First-principles data

Formula	Space group	Case	Theory	Result
Sb₂SeTe₂	-	2D sheet	PBEsol	E_vac − E_VBM 4.94 eV
hexagonal IrFe₇	No. 187	under 4 GPa	PBEsol	atomic volume 10.3 Å^3/atom